First-principles data

* (10-11)-oriented rhombohedral PtAg surface [R-3m], 4.8 Å film: r2SCAN work function 5.07 eV
* rhombohedral Ag<sub>9</sub>PdCu<sub>6</sub> [R3m], middle pair: MACE-MPA-0 (machine-learned potential) interaction energy of the pair (negative for attraction) 0.001 eV
* tetragonal CoAl<sub>5</sub> [I4/mcm], Cu<sub>Co</sub>, 1 in 4: MS1 density of states within about 0.4 eV of the Fermi level 0.306 states/eV per atom
* cubic Fr<sub>2</sub>ScAgCl<sub>6</sub> [Fm-3m]: r2SCANh volume 29.1 Å³ per atom
* FeCo3Ga2 [P-3m1]: MACE-MPA-0 (machine-learned potential) elastic constant C44 77.49 GPa, Poisson's ratio (Hill average) 0.303
* SrIn5 [F-43m], neutral Sr vacancy, 24-atom cell: PBEsol (remark: doubtful) density of states within about 0.4 eV of the Fermi level 0.525 states/eV per atom
* trigonal NaCrSe<sub>2</sub> [P-3m1], Co<sub>Cr</sub>, 1 in 9: HSE06 theoretical widest gap near the Fermi level 1.327 eV, theoretical gap between filled and empty levels 1.327 eV, net spin moment of the cell 24 μB, largest spin moment on one atom 3.154 μB
* cubic VMnRuZn [F-43m], Mo<sub>Ru</sub>, 1 in 8: PBEsol (remark: doubtful) density of states within about 0.4 eV of the Fermi level 0.742 states/eV per atom, spin polarisation near the Fermi level -52.93 %, net spin moment of the cell 16.92 μB, largest spin moment on one atom 2.575 μB
* rhombohedral Mg<sub>4</sub>Zn<sub>3</sub>O<sub>7</sub> [R3], Ag<sub>Zn</sub>, 1 in 6: TPSS theoretical widest gap near the Fermi level 1.359 eV, theoretical gap between filled and empty levels 0.288 eV
* TaWReS6, As substituting for S (next to 1 Re and 2 W) in a sheet, 1 in 30: HSE06 theoretical widest gap near the Fermi level 1.706 eV, theoretical gap between filled and empty levels 0.000 eV
* (0 0 1)-oriented tetragonal Ga<sub>2</sub>Al surface [P4/mmm], 12.2 Å film: PBEsol+SOC theoretical band gap 0.00 eV
* Mg2Zn3Al2 [C2/m]: HSE06 theoretical band gap 0.00 eV
* Nb2CN [Imm2]: LAK density of states within about 0.4 eV of the Fermi level 0.491 states/eV per atom
* laitakarite (Bi<sub>4</sub>Se<sub>3</sub>), Au<sub>Bi</sub> (3-fold site), 1 in 16: mBEEF (remark: doubtful: it includes the strain energy of another functional's geometry) substitution energy 0.50 eV
* triclinic MnVP<sub>2</sub>O<sub>8</sub>F<sub>2</sub> [P-1], neutral O<sub>i</sub>, 28-atom cell: CAM-B3LYP theoretical widest gap near the Fermi level 6.135 eV, theoretical gap between filled and empty levels 6.135 eV, net spin moment of the cell 8 μB, largest spin moment on one atom 3.471 μB
* (1 0 0)-oriented tetragonal SrPt<sub>2</sub>GaGe surface [P4/nmm], 4.3 Å film: PBEsol (remark: doubtful) work function 3.22 eV